DFT results

MACE-MPA-0 (machine-learned potential) run on CsRbKScH6 (F-43m, no. 216) (remark: doubtful: the cell and its end members may not have kept one structure) finished: enthalpy of mixing ΔH_mix from the Fm-3m end members Rb2KScH6 and Cs2KScH6 = 0.251 meV per atom